Computed values

[r²SCAN] Y₄IrAu₃ in P4/mmm: occupation n_4d per Y atom = 2.1, centroid of the occupied Y 4d PDOS (E_F = 0) = -2.69 eV, occupation n_5d per Ir atom = 8.1, centroid of the occupied Ir 5d PDOS (E_F = 0) = -2.46 eV, occupation n_5d per Au atom = 9.6, centroid of the occupied Au 5d PDOS (E_F = 0) = -5.11 eV
[r²SCAN] MgRhGa in P6̄m2: occupation n_4d per Rh atom = 8.6, centroid of the occupied Rh 4d PDOS (E_F = 0) = -2.37 eV, occupation n_4s per Ga atom = 1.3, centroid of the occupied Ga 4s PDOS (E_F = 0) = -6.74 eV, occupation n_4p per Ga atom = 2.5, centroid of the occupied Ga 4p PDOS (E_F = 0) = -3.37 eV
[r2SCAN+rVV10] Cs₂TlGe₂I₇ in C2/m: occupation n_5p per Cs atom = 6.0, VBM-referenced center of mass of the occupied Cs 5p partial DOS = -8.54 eV, occupation n_6s per Tl atom = 2.0, VBM-referenced center of mass of the occupied Tl 6s partial DOS = -5.49 eV, occupation n_6p per Tl atom = 0.7, occupation n_4s per Ge atom = 1.9
[r²SCAN] Sc₅SnSe₄ in I4/m: occupation n_3d per Sc atom = 1.9, centroid of the occupied Sc 3d PDOS (E_F = 0) = -3.10 eV, occupation n_5s per Sn atom = 1.4, centroid of the occupied Sn 5s PDOS (E_F = 0) = -8.06 eV, occupation n_5p per Sn atom = 3.4, centroid of the occupied Sn 5p PDOS (E_F = 0) = -2.30 eV
[r²SCAN] Sc₄Cu₃In in R3̄m: occupation n_5p per In atom = 3.0, centroid of the occupied In 5p PDOS (E_F = 0) = -2.30 eV
[r2SCAN+rVV10] Sc₃Bi₂Te in C2/m: occupation n_3d per Sc atom = 1.8, centroid of the occupied Sc 3d PDOS (E_F = 0) = -2.67 eV, occupation n_6s per Bi atom = 1.7, centroid of the occupied Bi 6s PDOS (E_F = 0) = -11.53 eV, occupation n_6p per Bi atom = 4.0, centroid of the occupied Bi 6p PDOS (E_F = 0) = -2.99 eV
[r²SCAN] Y2Al2GeSi in Amm2: occupation n_4d per Y atom = 2.2, centroid of the occupied Y 4d PDOS (E_F = 0) = -2.37 eV, occupation n_3p per Al atom = 2.1, centroid of the occupied Al 3p PDOS (E_F = 0) = -3.94 eV, occupation n_4s per Ge atom = 1.3, centroid of the occupied Ge 4s PDOS (E_F = 0) = -8.79 eV
[r2SCAN+U] Sr2YCu2CoO7 in Ima2: occupation n_4d per Y atom = 1.2, VBM-referenced center of mass of the occupied Y 4d partial DOS = -3.93 eV, occupation n_3d per Cu atom = 9.2, VBM-referenced center of mass of the occupied Cu 3d partial DOS = -2.70 eV, occupation n_3d per Co atom = 6.9, VBM-referenced center of mass of the occupied Co 3d partial DOS = -4.73 eV
[r²SCAN] Sr3LaNb3O12 in R3: occupation n_5d per La atom = 1.1, VBM-referenced center of mass of the occupied La 5d partial DOS = -2.41 eV, occupation n_4f per La atom = 0.2, VBM-referenced center of mass of the occupied La 4f partial DOS = -1.43 eV, occupation n_4d per Nb atom = 2.6, VBM-referenced center of mass of the occupied Nb 4d partial DOS = -3.19 eV
[r²SCAN] LaRhZn in P6̄2m: occupation n_5d per La atom = 2.4, centroid of the occupied La 5d PDOS (E_F = 0) = -2.42 eV, occupation n_4f per La atom = 0.2, centroid of the occupied La 4f PDOS (E_F = 0) = -1.90 eV, occupation n_4d per Rh atom = 8.5, centroid of the occupied Rh 4d PDOS (E_F = 0) = -2.29 eV
[r2SCAN+U] LiCoInF6 in P42nm: occupation n_3d per Co atom = 7.1, VBM-referenced center of mass of the occupied Co 3d partial DOS = -2.01 eV, occupation n_5s per In atom = 0.4, VBM-referenced center of mass of the occupied In 5s partial DOS = -6.34 eV, occupation n_5p per In atom = 0.5, VBM-referenced center of mass of the occupied In 5p partial DOS = -4.77 eV
[r2SCAN+rVV10] Tl₂MnGeSe₄ in I4̄2m: occupation n_6s per Tl atom = 1.8, VBM-referenced center of mass of the occupied Tl 6s partial DOS = -4.60 eV, occupation n_6p per Tl atom = 1.1, occupation n_3d per Mn atom = 5.3, VBM-referenced center of mass of the occupied Mn 3d partial DOS = -2.81 eV, occupation n_4s per Ge atom = 1.3
[r2SCAN+rVV10] C18H14BrNO in P21: occupation n_2p per N atom = 3.5, VBM-referenced center of mass of the occupied N 2p partial DOS = -4.44 eV, occupation n_4p per Br atom = 5.0, VBM-referenced center of mass of the occupied Br 4p partial DOS = -2.78 eV
[r2SCAN+rVV10] MnTeSe₄ in C2/m: occupation n_3d per Mn atom = 5.3, centroid of the occupied Mn 3d PDOS (E_F = 0) = -3.64 eV, occupation n_5s per Te atom = 1.9, centroid of the occupied Te 5s PDOS (E_F = 0) = -11.86 eV, occupation n_5p per Te atom = 3.2, occupation n_4p per Se atom = 4.4
[r2SCAN+rVV10] C₈H₁₄Br₂N₂O₂ in P2₁/c: occupation n_2p per N atom = 3.7, VBM-referenced center of mass of the occupied N 2p partial DOS = -4.74 eV, occupation n_4p per Br atom = 5.1, VBM-referenced center of mass of the occupied Br 4p partial DOS = -1.41 eV
[r²SCAN] NaLiIrF₆ in P3̄1c: occupation n_5d per Ir atom = 6.4, VBM-referenced center of mass of the occupied Ir 5d partial DOS = -3.31 eV, occupation n_2p per F atom = 5.6, VBM-referenced center of mass of the occupied F 2p partial DOS = -4.54 eV
[r²SCAN] FrY(CO₃)₂ in C2/c: occupation n_4d per Y atom = 1.1, VBM-referenced center of mass of the occupied Y 4d partial DOS = -3.94 eV, occupation n_2p per C atom = 1.4, VBM-referenced center of mass of the occupied C 2p partial DOS = -6.05 eV, occupation n_2p per O atom = 4.8, VBM-referenced center of mass of the occupied O 2p partial DOS = -3.04 eV
[r2SCAN+rVV10] C18H32CdN6O8 in C2: occupation n_2p per N atom = 3.9, VBM-referenced center of mass of the occupied N 2p partial DOS = -4.89 eV, occupation n_1s per H atom = 0.7, VBM-referenced center of mass of the occupied H 1s partial DOS = -5.27 eV, occupation n_4d per Cd atom = 10, VBM-referenced center of mass of the occupied Cd 4d partial DOS = -5.72 eV
[r²SCAN] BaCa₃(CO₃)₄ in R32: occupation n_5p per Ba atom = 5.9, VBM-referenced center of mass of the occupied Ba 5p partial DOS = -10.81 eV, occupation n_2p per C atom = 1.4, VBM-referenced center of mass of the occupied C 2p partial DOS = -5.97 eV, occupation n_2p per O atom = 4.9, VBM-referenced center of mass of the occupied O 2p partial DOS = -3.16 eV
[r2SCAN+rVV10] C₂₂H₃₆N₄O₁₂ in P1̄: occupation n_2p per N atom = 3.5, VBM-referenced center of mass of the occupied N 2p partial DOS = -6.71 eV
[r²SCAN] Y₃Cu₄Si₂ in P6̄2m: occupation n_4d per Y atom = 2.3, centroid of the occupied Y 4d PDOS (E_F = 0) = -2.23 eV, occupation n_3d per Cu atom = 9.7, centroid of the occupied Cu 3d PDOS (E_F = 0) = -2.93 eV, occupation n_3p per Si atom = 3.3, centroid of the occupied Si 3p PDOS (E_F = 0) = -2.25 eV
[r²SCAN] Sr₂YZn₆ in P6/mmm: occupation n_4d per Y atom = 2.5, centroid of the occupied Y 4d PDOS (E_F = 0) = -1.79 eV, occupation n_3d per Zn atom = 10, centroid of the occupied Zn 3d PDOS (E_F = 0) = -7.31 eV
[r²SCAN] CoCrSe₃ in Cmc2₁: occupation n_3d per Co atom = 7.7, centroid of the occupied Co 3d PDOS (E_F = 0) = -2.19 eV, occupation n_3d per Cr atom = 4.8, centroid of the occupied Cr 3d PDOS (E_F = 0) = -2.50 eV, occupation n_4p per Se atom = 4.5, centroid of the occupied Se 4p PDOS (E_F = 0) = -3.55 eV
[r²SCAN] Sc₄GeSbSe₂ in P2/m: occupation n_3d per Sc atom = 1.8, centroid of the occupied Sc 3d PDOS (E_F = 0) = -2.84 eV, occupation n_4s per Ge atom = 1.5, centroid of the occupied Ge 4s PDOS (E_F = 0) = -8.62 eV, occupation n_4p per Ge atom = 3.4, centroid of the occupied Ge 4p PDOS (E_F = 0) = -2.14 eV